{"formula": "amorphous InGaZnO4 (cooled at 270 K/ps)", "case": "O atom (bonded to 1 In, 1 Ga and 1 Zn at 1.79 to 2.13 Å), defect-free, quenched sample 3", "xc": "LAK on r2SCAN geometries", "remark": "such values missed their lab check; a learned potential made the glass", "quadrupole coupling C_Q of ¹⁷O [MHz]": 4.54}